crystal & symmetry & system & functional & surface energy γ [J/m²] \\
\hline
ordered Mg0.5Zn0.5Se (112) & P-4m2, tetragonal & terminated by MgZnSe2 over MgZnSe2 & r²SCAN+rVV10 & 0.58 \\
hafnium indium boride (Hf3InB) & Pm-3m, cubic & (110) surface, terminated by a half-occupied layer of Hf over HfInB & r2SCAN meta-GGA & 2.34 \\
CdI2-type VI2 (01-13) & - & terminated by I over V & r²SCAN+U+rVV10 & 0.30 \\
C6H6CdN10O2S (102) & P-1, triclinic & terminated by N over C2H2N & r²SCAN+rVV10 & 0.37 \\
AlB2-type BaGa2 (10-11) & - & terminated by Ga over Ba & r2SCAN meta-GGA & 0.66 \\
C6H8Cl2CuN2 & C2/m & (100) surface, ending in H2Cl over 2 H & r²SCAN+rVV10 & 0.15 \\
UAsP (100) & P4/nmm, tetragonal & terminated by UAsP over UAsP & r2SCAN meta-GGA & 1.41 \\
Cr3SnN & P-4m2 & (110) surface, ending in half a plane of Cr over CrSnN & r2SCAN meta-GGA & 1.34 \\
ScGeSe3 & Cmc21 & (010) surface, ending in Se over Se and Ge & r²SCAN+rVV10 & 0.14 \\
monoclinic Ni4B3 (110) & - & terminated by Ni over NiB & r2SCAN meta-GGA & 2.21 \\
Cs3Yb(SO4)3 (010) & Cc, monoclinic & terminated by Cs (out of CsO) over O (out of CsO) and Cs & r2SCAN meta-GGA & 0.19 \\
Ni3Cu & P4/mmm & (100) surface, ending in half a plane of NiCu over 2 Ni & r2SCAN meta-GGA & 2.39 \\
V4Si2C & Pbam & (100) surface, ending in V over V and Si & r2SCAN meta-GGA & 3.07 \\
zirconium molybdenum germanide (ZrMoGe) & Pnma, orthorhombic & (101) surface, terminated by ZrGe over Zr & r2SCAN meta-GGA & 2.13 \\
Zn2InPN4 (120) & Pmn2_1, orthorhombic & terminated by Zn over N, In (out of InN), N (out of InN) and ZnPN2 & r2SCAN meta-GGA & 1.42 \\
RbNiCl3 & P63/mmc & (11-20) surface, ending in Cl over RbNiCl & r²SCAN+U & 0.21 \\
barium praseodymium zinc oxide (BaPr2ZnO5) & I4/mcm, tetragonal & (101) surface, terminated by a half-occupied layer of O over Pr & r2SCAN meta-GGA & 1.19 \\
Sm2Ta2O7Cl2 & C2/m & (100) surface, ending in Cl (out of OCl) over Sm, O (out of OCl) and O & r2SCAN meta-GGA & 0.80 \\
zirconium titanium indium nitride (ZrTiInN) & P-3m1, trigonal & (10-11) surface, terminated by a half-occupied layer of N over In & r2SCAN meta-GGA & 1.59 \\
La6SiP4 & Cmcm & (001) surface, ending in half a plane of LaSi over La & r²SCAN+rVV10 & 0.97 \\
La6N3SeS2 (001) & C2/m, monoclinic & terminated by a half-occupied layer of N over La and S & r2SCAN meta-GGA & 1.13 \\
ytterbium silver silicide (YbAgSi) & P-62m, hexagonal & (10-10) surface, terminated by a half-occupied layer of YbAgSi over Ag & r2SCAN meta-GGA & 1.41 \\
Sr3Ni4Ge4 & Immm & (017) surface, ending in Ni over Ni and Ge & r2SCAN meta-GGA & 0.85 \\
Rb2SiF6 (110) & Fm-3m, cubic & terminated by 2 F over Rb2SiF2 & r2SCAN meta-GGA & 0.21 \\